First-principles data

With r²SCAN on r²SCAN+rVV10 geometries, we obtain for a surface Zn atom (bonded to 4 O; 1.3 Å below the adsorbate-free surface's top heavy atom; one of 3 alike) beside the adsorbed product of the step O-ZnEt* + O3 → O-Zn(CH2CH2-OOOH)* (earlier: ZnEt2 binds at O-H and loses Et as C2H6) on hydroxyl-covered wurtzite-type ZnO(0001) bearing 5.6 bridge-bonded OH groups per square nanometer (coverage 0.92 per nm²) (remark: the slab has an unscreened polarization field; the product may have lower forms) a Bader charge of Zn (ground state) of 1.27 e, a Bader charge of Zn (with the core hole, counting its charge) of 1.83 e and a range of the initial-state Zn 2p3/2 shifts over the like atoms (highest less lowest) of 0.27 eV.